{"formula": "perovskite LaLuO3", "case": "stress-free, space group Pnma, pseudocubic axes a ≤ b ≤ c", "xc": "PBEsol on r²SCAN+rVV10 geometries", "remark": "not checked against measurements", "average Born effective charge of O along the a axis [e]": -2.53, "mean oxygen dynamical effective charge along the b axis [e]": -2.71, "mean O Born charge Z* parallel to the c axis [e]": -2.71}
{"formula": "Ge(100)-(2×1), with one H on each dimer atom", "case": "band of the symmetric N-C stretch of CH3 bonded to N (mixed with the rock of CH3 bonded to N; one mode per cell) at the reacting site after the step Ge-H* + SiMe3(NMe2) → Ge-NMe2* + SiHMe3, 1.3 nm² cell", "xc": "r²SCAN+rVV10", "remark": "the product may have lower forms", "ω_harm [cm-1]": 951, "harmonic band position after H → D exchange [cm-1]": 825}
{"formula": "S at the Σ11 (113)[1-10] symmetric tilt grain boundary in fcc Rh", "case": "interstitial, 8.35 solute atoms per nm²", "xc": "r²SCAN", "remark": "the solute changed the boundary's structure", "minimum S-Rh distance [Å]": 2.26, "min. S-S interatomic distance, d_min [Å]": 2.69, "net Bader charge of the S solute atom [e]": -0.28, "normal expansion relative to the clean grain boundary [Å]": 1.00}
{"formula": "amorphous InGaZnO_x (In/Ga/Zn molar ratio 2/1/1)", "case": "O atom (bonded to 3 In and 1 Zn at 2.00 to 2.26 Å), undefected host, quenched structure no. 3", "xc": "LAK on r²SCAN geometries", "remark": "such values missed their lab check; a learned potential made the glass", "¹⁷O quadrupolar coupling constant C_Q [MHz]": 3.01}